First-principles data

Crystal & Symmetry & Case & Theory & Remark & Isotropic ¹³C hyperfine coupling constant [MHz] & ¹³C anisotropic hyperfine parameter b (A∥ = a + 2b) [MHz] & Spin density integrated over the atom's Voronoi cell [electrons] \\
\hline
4H-SiC & P63mc & vacancy of Si next to interstitial F, 4H polytype, charge 0, spin 3/2, on the hexagonal site of Si, about Cs symmetry, nucleus: C with 4 Si at 1.87 to 1.89 Å, 2.86 Å from the atom with the most spin, mean of 2 alike & DD-PBE0 on HSE06 geometries & a state with opposed spins is lower; not HSE06's ground state & 7.53 & 1.54 & 0.043 \\
carbon & Fd-3m & substitutional F impurity (FC), charge +2, spin 1/2, about C3v symmetry, nucleus: C with 1 F at 1.46 Å and 3 C at 1.51 Å, 2.93 Å from the atom with the most spin & DD-PBE0 on HSE06 geometries & - & 8.03 & 5.78 & 0.043 \\